Simulation summary

Calculations on a germanium-for-titanium substitution (Ge_Ti) in tetragonal BaTiO3 (P4mm) (Δμ_i = 0 for all elements, relative to the elemental phases) with HSE06 (remark: the perfect host is probably unstable at 0 K; a hybrid suits this metal reservoir poorly; not checked against measurements) yield a formation energy with Fermi level at valence band top (charge +1) of 4.81 eV.

Calculations on a Si atom (in SiH3; bonded to 3 H, and to N of the surface) of reacted SiH3Cl (split into SiH3 (on N and Ti) and Cl (on Ti)) on bare TiN (100) substrate (areal coverage of 0.86 per square nanometer) with r²SCAN ΔSCF on r²SCAN+rVV10 geometries (remark: its lab check passed, but had no case like this; other products may be lower) yield a core-level Si 2p3/2 binding energy (from the Fermi level, calibrated to one measured line) of 101.70 eV.

Calculations on Zn_i diffusion in Ca1 F2 (Fm-3m) (path: the lowest for long-range travel, charge 0) with r2SCAN (remark: an unconfirmed saddle; not checked against measurements) yield a lowest principal value of the saddle's elastic dipole less the ground state's orientation average (positive if it expands the crystal) of -4.1 eV, a middle principal value of the saddle's elastic dipole less the ground state's orientation average (positive if it expands the crystal) of 2.2 eV and a highest principal value of the saddle's elastic dipole less the ground state's orientation average (positive if it expands the crystal) of 3.7 eV.

With r2SCAN, we obtain for substitutional W–V_Ru pair diffusion along the Σ3 (112)[1-10] symmetric tilt grain boundary in CsCl-type RuAl (remark: not checked against measurements; the defect's lowest form includes an antisite, and might come apart) a segregation energy from the same defect in bulk RuAl (negative if bound) of -1.36 eV.

With r2SCAN, we obtain for an O atom (bonded to 2 Ga and 1 Zn; 3.08 Å from the defect) at an O vacancy holding one H (charge +1; as H on metal; the missing O was bonded to 3 Ga; nearest metals Ga at 1.7 Å, Ga at 2.3 Å, Ga at 2.5 Å, Ga at 2.9 Å and Ga at 3.3 Å) in amorphous gallium zinc oxide with an atomic Ga:Zn ratio of 5:1 (remark: such values missed their lab check; a learned potential made the glass) a quadrupole coupling C_Q of ¹⁷O of 6.10 MHz and a field-gradient asymmetry η of 0.83.

With r2SCAN, we obtain for tetragonal (P42/nmc) ZrO2 with Mg on 6.25% of the cation sites and Nb on 12.5% of the cation sites (stress-free, one quasi-random Zr26Nb4Mg2O64 cell) (remark: the same calculation in r2SCAN+rVV10 missed its lab check) an energy relative to the polar Pca21 phase of 22.0 meV per formula unit.

With r2SCAN, we obtain for the C_i–S_Mo defect pair in Mo (Im-3m) (108-atom host supercell) a C-S distance (in the most stable configuration found) of 1.77 Å.

With r²SCAN+rVV10//rev-vdW-DF2, we obtain for Pt(CH3)(CO)2/Pt(111) (remark: the same calculation in rev-vdW-DF2 missed its lab check; a ligand is bound by another atom than usual) a formation energy (against Pt(s), CH4(g), H2O(g) and H2(g)) of 3.24 eV.